Computed values

Calculations on rhombohedral RaTi(BO$_{3}$)$_{2}$ (R-3m) with DFT-r2SCAN yield a distance to the next valence band of 0.35 eV.
With r2SCAN+rVV10, we obtain for RbCeCuSe3 (Cmcm) a distance to the next valence band of 0.00 eV.
Calculations on TlErSnCl6 (P312) with r2SCAN+rVV10 yield a distance to the next valence band of 0.80 eV.
Calculations on monoclinic Fr$_{2}$Zn$_{2}$Se$_{3}$ (C2/m) with r2SCAN+rVV10 yield a distance to the next valence band of 0.47 eV.
With DFT-r2SCAN, we obtain for SrZrN2 (P4/nmm) a distance to the next valence band of 0.00 eV.
Calculations on monoclinic Li(N$_{2}$H$_{4}$)(BH$_{4}$) (Cc) with r2SCAN+rVV10 yield a distance to the next valence band of 0.00 eV.
Calculations on monoclinic K$_{3}$PrPm$_{2}$O$_{6}$ (C2/m) with DFT-r2SCAN yield a distance to the next valence band of 0.00 eV.
With r2SCAN+rVV10, we obtain for tetragonal C$_{10}$H$_{8}$CdN$_{2}$O$_{4}$S (P-42$_{1}$m) a distance to the next valence band of 0.00 eV.
With r2SCAN+rVV10, we obtain for monoclinic Tl$_{5}$BiSe$_{4}$ (C2/m) a distance to the next valence band of 0.33 eV.
Calculations on tetragonal K$_{2}$CaTa$_{2}$O$_{7}$ (I4/mmm) with DFT-r2SCAN yield a distance to the next valence band of 0.00 eV.
With r2SCAN+rVV10, we obtain for Tl2TiI2Cl4 (I4/mmm, no. 139) a distance to the next valence band of 0.14 eV.
With DFT-r2SCAN, we obtain for tetragonal Nb$_{4}$Rh$_{5}$As$_{5}$ (I-4) a distance to the next valence band of 0.01 eV.
With r2SCAN+rVV10, we obtain for tetragonal Cs$_{2}$BaI$_{2}$Cl$_{2}$ (I4/mmm) a distance to the next valence band of 0.00 eV.
Calculations on monoclinic Li$_{4}$AlSbO$_{6}$ (C2) with DFT-r2SCAN yield a distance to the next valence band of 0.10 eV.
With DFT-r2SCAN, we obtain for orthorhombic K$_{2}$LiCuH$_{4}$ (Fddd) a distance to the next valence band of 0.07 eV.
Calculations on tetragonal BaGeAs$_{2}$ (I-42d) with r2SCAN+rVV10 yield a distance to the next valence band of 1.48 eV.